Computed values

[GFN1-xTB (tight binding)] Ti3MoS8 (P-6m2) (remark: doubtful: it relaxed to a cell whose proportions differ from the given one's by over 8%): volume = 17.3 Å³ per atom